bare Cu(111) surface, S atom (in C2H5S; bonded to C, and to 2 Cu of the surface) of the adsorbed product of the step EtSH → SEt* + H* (EtSH dissociates at a bond to H), coverage 1.14 per nm² / PBEsol ΔSCF on r2SCAN+rVV10 geometries (remark: its lab check passed, but had no case like this; the product may have lower forms) / S 2p3/2 binding energy (referenced to the Fermi level, calibrated to one measured line) 161.78 eV
amorphous HfO2 surface with OH at an areal density of 6.7 nm⁻², S atom (in CH3O3S; bonded to 3 O and C) of reacted MeSO3H (split into CH3O3S (on Hf) and H (on O)), coverage 0.84 per nm² / PBEsol ΔSCF on r2SCAN+rVV10 geometries (remark: its lab check passed, but had no case like this; one small patch, and a learned potential made the glass; other products may be lower) / BE(S 2p3/2) relative to E_vac of the surface prior to adsorption (single-line experimental calibration) 172.39 eV